r2SCAN+rVV10 gives Ti₂Os in I4/mmm, No. 139 a lowest antisite pair formation energy of 0.80 eV.